TiCoZn2 (P4/mmm) by SevenNet-0 (machine-learned potential) → formation enthalpy -0.16 eV/atom
ordered PtIrSi0.5Ge1.5 (Pm) by PBE → formation enthalpy -0.48 eV/atom
MgCd3Zn2O6 (P3m1) by vdW-DF-cx (remark: doubtful: it includes the strain energy of another functional's geometry) → formation enthalpy -1.46 eV/atom
Cd2AsBr (P3m1) by PBEsol+D3(BJ) → formation enthalpy -0.25 eV/atom